Calculated properties

1. Sc2CuIn [No. 123], pressure: 1 GPa: PBEsol DOS within ~0.2 eV of EF 0.842 states/eV per atom, mean magnitude of the group velocity on the Fermi surface 2.940 10⁵ m/s
2. Pd2B [Pnnm], -3.6% biaxial strain in the (100) plane: SCAN DOS within ~0.2 eV of EF 0.248 states/eV per atom
3. Pd3Au [No. 139], pressure: 8 GPa: MS1 DOS within ~0.2 eV of EF 1.369 states/eV per atom, mean magnitude of the group velocity on the Fermi surface 2.768 10⁵ m/s
4. YSc3Pd4 [No. 123]: PBEsol DOS within ~0.2 eV of EF 0.691 states/eV per atom
5. Ca2AuNi2 [No. 71]: AM05 DOS within ~0.2 eV of EF 0.511 states/eV per atom
6. MgPt5As [No. 123]: vdW-DF-C09 DOS within ~0.2 eV of EF 0.430 states/eV per atom
7. ordered AgInSe1.5S0.5 [No. 6], -1% axial strain in the [010] direction: PBEsol DOS within ~0.2 eV of EF 0.059 states/eV per atom, E_strain 0.350 meV per atom, uniaxial stress (tension positive) -0.392 GPa
8. Pb2TiNbO6 [No. 123]: PBEsol DOS within ~0.2 eV of EF 0.242 states/eV per atom